Computed values

r2SCANh run on As16 Ba12 Mo1 Na15 in P1 finished: formation enthalpy = -0.95 eV per atom
r2SCAN+U, at the ground state's structure run on Br1 La1 O1 in P4/nmm finished: estimated depth of the Ce³⁺ 5d level below the conduction band edge = 0.58 eV